Simulation summary

TiFe4In [F-43m], biaxially strained by +2.4% in the (111) plane by r2SCAN (remark: doubtful) => average DOS within approximately ±0.2 eV of the Fermi level 0.923 states/eV per atom, spin polarization near the Fermi level -40.20 %, maximum local spin moment 2.611 μB, atomic orbital magnetic moment (most magnetic element) 0.044 μB, ΔE vs. the undeformed cell 13.32 meV atom⁻¹, average in-plane stress (tensile positive) 5.656 GPa